At the PET-OMat-S (machine-learned potential) level, Zr4Mn3Rh intermetallic in P4/mmm shows an elastic modulus C44 of 35.16 GPa, a highest zone-center phonon frequency of the computed cell of 254.5 cm-1, a Poisson's ratio (Hill) of 0.345, an aggregate compressional wave velocity VP of 5.117 km s⁻¹, an isotropic aggregate VS of 2.491 km s⁻¹ and a Debye temperature (elastic) of 326.6 K.